DFT results

With DFT-r2SCAN, we obtain for rhombohedral Hf2VN4 (space group No. 160) a cell volume per atom of 11.6 Å³/atom.